Simulation summary

formula & symmetry & method & result \\
\hline
orthorhombic Cs$_5$Au$_4$Cl & No. 71 & r²SCAN & mean atoms-in-molecules (AIM) basin volume for Cs 41.0 Å³; mean atoms-in-molecules (AIM) basin volume for Au 52.4 Å³; mean atoms-in-molecules (AIM) basin volume for Cl 41.9 Å³ \\
monoclinic Sc$_2$I$_2$Cl & No. 12 & r²SCAN+rVV10 & scandium 3d occupation number per atom 1.8; centroid of the occupied Sc 3d PDOS (E$_{VBM}$ = 0) -1.89 eV; iodine 5p occupation number per atom 5.3; centroid of the occupied I 5p PDOS (E$_{VBM}$ = 0) -3.70 eV; chlorine 3p occupation number per atom 5.4; centroid of the occupied Cl 3p PDOS (E$_{VBM}$ = 0) -5.88 eV \\
LaPt2Al & P63/mmc & r²SCAN & density of states at the Fermi energy including spin-orbit interaction 0.46 per eV per atom; spin-orbit-corrected cohesive energy E$_{coh}$ 5.60 eV/atom \\
triclinic C$_{15}$H$_{12}$O$_5$ & No. 2 & r²SCAN+rVV10 shifted to the HSE06 gap & refractive index in the long-wavelength limit 1.87; ε$_∞$ 3.48; index of refraction at 589 nm 1.96; long-wavelength Δn 0.561; birefringence Δn at 589 nm 0.695; Abbe number 10 \\